We ran DFT-r2SCAN on Nb2AmCsO7 [Pmc21] and found that its formation energy is -3.0 eV atom⁻¹. We ran DFT-r2SCAN on RuReV2 [P4/mmm] and found that its formation energy is -0.4 eV atom⁻¹. We ran DFT-r2SCAN on Sn2Pt2La [P21/m] and found that its formation energy is -1.0 eV atom⁻¹. We ran r²SCAN+U on FeAgF5 [C2/c] and found that its formation energy is -2.0 eV atom⁻¹. When Na2Mg3H8 [C2/m] is calculated with DFT-r2SCAN, the formation energy is -0.3 eV atom⁻¹. We ran r²SCAN+rVV10 on AgErP2Se6 [P-31c] and found that its formation energy is -0.7 eV atom⁻¹. We ran r²SCAN+rVV10 on C26H20B2Cl2N4O4 [P-1] and found that its formation energy is -0.2 eV atom⁻¹. We ran DFT-r2SCAN on In3Au4Sr2 [Cmce] and found that its formation energy is -0.6 eV atom⁻¹. When ErBa3Sb3 [C2/c] is calculated with r²SCAN+rVV10, the formation energy is -1.3 eV atom⁻¹. When SnF3 [P-1] is calculated with r²SCAN+rVV10, the formation energy is -2.6 eV atom⁻¹. When C16H12N6S4Zn [P-1] is calculated with r²SCAN+rVV10, the formation energy is 0.0 eV atom⁻¹. We ran DFT-r2SCAN on MoTaTi [Cmcm] and found that its formation energy is -0.1 eV atom⁻¹. When Os2NdB2 [Fddd] is calculated with DFT-r2SCAN, the formation energy is -0.5 eV atom⁻¹. When PuCu2Ra2S5 [C2/m] is calculated with r²SCAN+rVV10, the formation energy is -1.7 eV atom⁻¹. When AuScY2 [Imm2] is calculated with DFT-r2SCAN, the formation energy is -0.4 eV atom⁻¹. We ran DFT-r2SCAN on Sn6Ni4Mg [I-42m] and found that its formation energy is -0.1 eV atom⁻¹. When Ra3Ti2S7 [I4/mmm] is calculated with r²SCAN+rVV10, the formation energy is -2.0 eV atom⁻¹. When AuHg3Br [R-3m] is calculated with r²SCAN+rVV10, the formation energy is -0.1 eV atom⁻¹. We ran r²SCAN+rVV10 on RuY3Se [P21/m] and found that its formation energy is -0.9 eV atom⁻¹. When Zn7Ni5Sr [Imm2] is calculated with DFT-r2SCAN, the formation energy is -0.2 eV atom⁻¹. We ran r²SCAN+rVV10 on C7H10I2N2OSe [P-1] and found that its formation energy is -0.2 eV atom⁻¹. We ran r²SCAN+U on Cr9P8O32 [P-1] and found that its formation energy is -2.3 eV atom⁻¹. When ordered LiHf0.5Zr0.5ON [P4/mmm] is calculated with DFT-r2SCAN, the formation energy is -2.3 eV atom⁻¹. We ran r²SCAN+rVV10 on Rb2NaTlAs2 [Ibam] and found that its formation energy is -0.5 eV atom⁻¹. When rubidium tetrachlorochromate(II) [I4/mmm] is calculated with r²SCAN+U+rVV10, the formation energy is -1.9 eV atom⁻¹. When C20H10Cl2N2 [C2/c] is calculated with r²SCAN+rVV10, the formation energy is 0.0 eV atom⁻¹. When Rh2RuV3 [Cmmm] is calculated with DFT-r2SCAN, the formation energy is -0.3 eV atom⁻¹. We ran DFT-r2SCAN on Ga5Au3Ca2 [Ibam] and found that its formation energy is -0.6 eV atom⁻¹. We ran DFT-r2SCAN on Ga3Ir4MnCa2 [P-4m2] and found that its formation energy is -0.6 eV atom⁻¹. When ordered Rb2AuSb0.5P0.5 [Amm2] is calculated with r²SCAN+rVV10, the formation energy is -0.6 eV atom⁻¹. When TiPuI4 [C2/m] is calculated with r²SCAN+U+rVV10, the formation energy is -1.2 eV atom⁻¹. When PuNaRbS3 [P21/m] is calculated with r²SCAN+rVV10, the formation energy is -1.6 eV atom⁻¹.